First-principles data

When Co6InN3 (space group P-4m2) is calculated with r²SCAN, the formation energy is 0.34 eV per atom.

When MnMoO(PO4) (space group C2/c) is calculated with r²SCAN, the formation energy is -2.13 eV per atom.

When Ta17CrC9 (space group P3m1) is calculated with r²SCAN, the formation energy is -0.64 eV per atom.

We ran r²SCAN on Cd3Cr8GeS16 (space group P-4m2) and found that its formation energy is -0.95 eV per atom.